Crystal, Symmetry, Theory, Shortest Mg–neighbor distance in the first coordination shell [Å], Longest center-to-vertex distance in the Mg coordination polyhedron [Å]
FMgO2Sb, P21/m, r²SCAN+rVV10, 1.882, 2.154
MgPb3Sn2Te6, C2/m, HSE06, 3.004, 3.073
Mg2Cd2HgSeTe4, Cm, HSE06, 2.576, 2.810
Mg4Se3Te, Cm, r2SCAN, 2.568, 2.761
Ga3GeMg6Si2, C2, r2SCAN, 2.696, 2.949